Simulation summary

crystal & symmetry & method & remark & formation energy [eV/atom] \\
\hline
Ta4C2SeS3 & Pm & rVV10 & - & -0.93 \\
LaAuAl₃Ga₃ & P4mm & GGA-PBEsol & - & -0.44 \\
TiNbNi & Ima2 & r²SCAN & - & -0.24 \\
TaMoS2Se2 & P2/m & PET-MAD-S 1.6 (machine-learned potential) & doubtful: it includes the strain energy of another functional's geometry & -0.97 \\
FrZnI₃ & Cmc2₁ & GGA-PBEsol & - & -1.14 \\
Cs4KAu5 & P4/mmm & PET-MAD-S 1.6+D3(BJ) (machine-learned potential) & - & -0.30 \\
NbTe₂ (niobium ditelluride) & P6₃/mmc & HSE06+D3(BJ) & doubtful: it includes the strain energy of another functional's geometry & -0.50 \\
MgLaIr₂Ge₂ & P3̄m1 & rMS-RPBEl & doubtful: it includes the strain energy of another functional's geometry & -0.65 \\
ordered Cd₀.₂₅Zn₀.₂₅Hg₀.₅Se₀.₇₅Te₀.₂₅ & Cm & DFT-LDA & doubtful: it includes the strain energy of another functional's geometry & -0.32 \\
Cu2Al2S3Te & C2 & HSE & - & -0.82 \\
ordered Sc₀.₃₇₅Ga₀.₆₂₅N & I4̄m2 & DFT-LDA & doubtful: it includes the strain energy of another functional's geometry & -1.32 \\
Ba₃AlGaGeSi & Cc & r²SCAN & - & -0.58 \\